formula	system	method	remark	result
amorphous HfO2 film surface with an areal OH density of 6.7/nm²	reaction O-H* + HfCp(NMe2)3 → O-Hf(C5H5)(NMe2)2* + HNMe2 (HfCp(NMe2)3 = (cyclopentadienyl)tris(dimethylamido)hafnium) at a full inhibitor layer of butanethiol (bound by BuSH + OH* → C4H9S* + H2O; 3.3 per nm²), 1.19 nm² supercell	ωB97M-V//r2SCAN+rVV10	not checked against measurements; one patch of a glass that a learned potential made	E_TS − E(separated reactants) 0.71 eV; energy barrier with respect to the adsorbed state 1.72 eV; ΔE‡ shift of the TS level by the inhibitor (inhibited − uninhibited, best site on each) 2.52 eV; final-state energy with products adsorbed, relative to reactants at infinite separation -0.31 eV; reaction energy from the separated reactants to the separated products -0.23 eV
a-Si3N4 with 4.3 NH2/nm² and 4.3 NH/nm²	reaction [C4H10O3Si]H* + Hf(NMe2)4 → [C4H10O3Si]Hf(NMe2)3* + HNMe2 (Hf(NMe2)4 = tetrakis(dimethylamido)hafnium) at a full inhibitor layer of butyltrihydroxysilane (bound by Si(nBu)(OH)3 + NH2* → SiC4H11O3* + NH3; 3.4 per nm²), 1.16 nm² supercell	optB88-vdW//r2SCAN+rVV10	not checked against measurements; its edge-sharing tetrahedra may be unusually reactive; one patch of a glass that a learned potential made; the slab has a lower form	E_TS − E(separated reactants) -0.43 eV; energy barrier with respect to the adsorbed state 0.65 eV; final-state energy with products adsorbed, relative to reactants at infinite separation -1.36 eV; reaction energy from the separated reactants to the separated products -1.13 eV
bare (110) face of tungsten	reaction Mo(cht)(CO)3 → Mo(cht)(CO)2* + CO* (Mo(cht)(CO)3 = tricarbonyl(cycloheptatriene)molybdenum) at a full inhibitor layer of 3-hexyne (bound by hexyne → C6H9* + ½ H2; 3.4 per nm²), less one molecule per cell,, 1.48 nm² supercell	rev-vdW-DF2//r2SCAN+rVV10	not checked against measurements; from a constrained structure, not a true saddle; the top may be a constrained point on the way into the layer	E_TS − E(separated reactants) -0.01 eV; ΔE‡ shift of the TS level by the inhibitor (inhibited − uninhibited, best site on each) 5.21 eV
TiN (100), bare	reaction [C4H7O]* + Ru(EtCp)(dmpd) → dmpd* + [C4H7O]Ru(EtCp)* (Ru(EtCp)(dmpd) = (2,4-dimethylpentadienyl)(ethylcyclopentadienyl)ruthenium) at a full inhibitor layer of butanal (bound by butanal → C4H7O* + ½ H2; 5.6 per nm²), less one molecule per cell,, 1.78 nm² supercell	rev-vdW-DF2//r2SCAN+rVV10	not checked against measurements; a structure isn't fully relaxed; from a constrained structure, not a true saddle	E_TS − E(separated reactants) 4.51 eV; energy barrier with respect to the adsorbed state 5.09 eV
bare (111) face of platinum	reaction HfCl4 → HfCl3* + Cl* at a full inhibitor layer of 3-hexyne (bound by hexyne → C6H9* + ½ H2; 3.0 per nm²), less one molecule per cell,, 1.67 nm² supercell	rev-vdW-DF2//r2SCAN+rVV10	not checked against measurements	E_TS − E(separated reactants) -0.65 eV; energy barrier with respect to the adsorbed state 0.44 eV; ΔE‡ shift of the TS level by the inhibitor (inhibited − uninhibited, best site on each) 0.55 eV; final-state energy with products adsorbed, relative to reactants at infinite separation -0.72 eV
hydroxylated monoclinic ZrO2(-111), with 4.5 bridging OH per nm²	reaction O-H* + Hf(NMe2)4 → O-Hf(NMe2)3* + HNMe2 (Hf(NMe2)4 = tetrakis(dimethylamido)hafnium) at a full inhibitor layer of aniline (bound by aniline + OH* → C6H6N* + H2O; 2.3 per nm²), less one molecule per cell,, 1.33 nm² cell	r2SCAN+rVV10	not checked against measurements; other bonds change too	E_TS − E(separated reactants) -2.07 eV; ΔE‡ shift of the TS level by the inhibitor (inhibited − uninhibited, best site on each) 0.40 eV; final-state energy with products adsorbed, relative to reactants at infinite separation -2.09 eV; reaction energy from the separated reactants to the separated products -2.31 eV
amorphous Si28B24N54C8H10 cell representing SiBCN with 8 at.% H	reaction B-C + H2O → B-OH + H-C of one molecule with one B-C bond, at one representative 1.61 Å B–C bond, attacked B coordinated by 2 N and 1 C, leaving C by 1 B and 3 Si at 102°, 110° and 132° to that bond	r2SCAN+rVV10	barely checked against measurements; the glass is a bond-switching model; other bonds change too; this glass's gap and easiest reactions may be those of defects; probably about 0.2 eV too low, to judge by coupled cluster on molecules; a higher saddle may lie on the way	barrier height ΔE‡ relative to the infinitely separated molecule and glass 0.87 eV; reaction barrier measured from the molecule's most stable state beside the bond 1.56 eV
organosilicate glass (SiCOH) with CH3/Si = 1 (Si22C22O33H66 model)	reaction Si-CH3 + NH3 → Si-NH2 + CH4 of one molecule with one Si-CH3 bond, 1.84 Å bond selected for a low-energy activated complex, first shell of 3 O and 1 C for the attacked Si, 3 H and 1 Si for the leaving C, Si–C–neighbor angles 110°, 111°, 113°	r2SCAN on r2SCAN+rVV10 geometries	barely checked against measurements; the glass is a bond-switching model; probably about 0.2 eV too low, to judge by coupled cluster on molecules	barrier height ΔE‡ relative to the infinitely separated molecule and glass 2.17 eV; reaction barrier measured from the molecule's most stable state beside the bond 2.10 eV